Simulation summary

Within r2SCAN ΔSCF on r2SCAN+rVV10 geometries, a surface O atom (bonded to Hf, and to C of the adsorbate; accepting an H bond from O; 0.6 Å above the adsorbate-free surface's top heavy atom) beside reacted hexafluorobutadiene (split into C4F5 (on O) and F (on Hf)) on HfO2(001) (monoclinic, aminated, 3.8 bridging NH2 + 3.8 bridging OH per nm²) (surface coverage 0.95 nm⁻²) (remark: its lab check passed, but had no case like this; the surface is metastable, as it has a lower form; other products may be lower) is found to have a core-level O 1s binding energy (from the vacuum level of the adsorbate-free surface, calibrated to one measured line) of 535.64 eV, a core-level O 1s binding-energy shift (relative to the substrate's own line) of 0.93 eV, an initial-state part of the O 1s shift (relative to the substrate's own line) of 0.15 eV and a final-state (screening) part of the O 1s shift (relative to the substrate's own line) of 0.78 eV. An O atom (in a molecule with no bond to the surface; bonded to C; accepting an H bond from O) of intact adsorbed EtCOOH on α-cristobalite SiO2(101) surface with 2.4 OSi(CH3)3 and 2.4 OH groups per nm² (surface coverage 0.61 nm⁻²) was studied in PBEsol ΔSCF on r2SCAN+rVV10 geometries (remark: its lab check passed, but had no case like this; one of several forms of this termination; at best metastable, as a reacted form is lower), where its core-level O 1s binding energy (from the vacuum level of the adsorbate-free surface, calibrated to one measured line) equals 537.03 eV and its core-level O 1s binding-energy shift (relative to the substrate's own line) equals -0.19 eV. An added O atom (bonded to 5 Ta at 2.18 to 2.59 Å; in the electrode's outer plane) at O on N's site (in the electrode's outer plane) in a stack of amorphous SiO2 between TaN(001) electrodes with 4.0 more O per nm² was studied in PBEsol ΔSCF on r2SCAN geometries (remark: atoms' shifts narrowly missed their lab check; one small model of the interface; the oxide's binding energies are probably too high), where its core-level O 1s binding energy (from the Fermi level, calibrated to one measured line) equals 531.29 eV. Within PBEsol ΔSCF on r2SCAN+rVV10 geometries, a surface O atom (bonded to 2 Ti, and to Cl of the adsorbate; 0.1 Å above the adsorbate-free surface's top heavy atom) beside reacted ClF3 (split into ClF2 (on O) and F (on Ti)) on bare anatase TiO2(101) (coverage 0.86 per nm²) (remark: its lab check passed, but had no case like this; other products may be lower) is found to have a core-level O 1s binding energy (from the vacuum level of the adsorbate-free surface, calibrated to one measured line) of 536.56 eV and a core-level O 1s binding-energy shift (relative to the substrate's own line) of 0.89 eV. An added O atom (bonded to 3 W at 1.99 to 2.13 Å; 1.2 Å outside the electrode's outer plane) at interstitial O (1.2 Å outside the electrode's outer plane) in a stack of amorphous SiO2 between W(110) electrodes with 1.8 more O per nm² was studied in PBEsol ΔSCF on r2SCAN geometries (remark: atoms' shifts narrowly missed their lab check; one small model of the interface; the stack has a lower, rebuilt form; the oxide's binding energies are probably too high), where its core-level O 1s binding energy (from the Fermi level, calibrated to one measured line) equals 530.71 eV. An O atom (bonded to 3 Co of the surface) of the adsorbed product of the step OH* → O* + H* (earlier: OH is adsorbed alone) on bare Co(0001) surface (surface coverage 1.19 nm⁻²) was studied in RPBE ΔSCF on r2SCAN+rVV10 geometries (remark: the product may have lower forms), where its core-level O 1s binding energy (from the Fermi level, calibrated to one measured line) equals 529.41 eV. Within PBEsol ΔSCF on r2SCAN+rVV10 geometries, an O atom (in Cl2HHfO; bonded to H and Hf, and to Zr of the surface) of the adsorbed product of the step O-HfCl3* + H2O → O-HfCl2(OH)* + HCl (earlier: HfCl4 binds at O-H and loses Cl as HCl) on hydroxylated monoclinic ZrO2(001), with 7.5 bridging OH per nm² (coverage 0.93 per nm²) (remark: its lab check passed, but had no case like this; the product may have lower forms) is found to have a core-level O 1s binding energy (from the vacuum level of the adsorbate-free surface, calibrated to one measured line) of 536.99 eV and a core-level O 1s binding-energy shift (relative to the substrate's own line) of 1.86 eV. Within r2SCAN ΔSCF on r2SCAN+rVV10 geometries, an O atom (in CO; bonded to C; one of 2 alike) of reacted Cr(CO)6 (split into C4CrO4 (on Ir), CO2 (with O from the slab, with no bond to the surface) and CO (on Ir)) on Ir(111) surface with a 1/4 ML (2×2) oxygen overlayer in fcc hollow sites (surface coverage 0.98 nm⁻²) (remark: its lab check passed, but had no case like this; other products may be lower) is found to have a core-level O 1s binding energy (from the Fermi level, calibrated to one measured line) of 531.91 eV.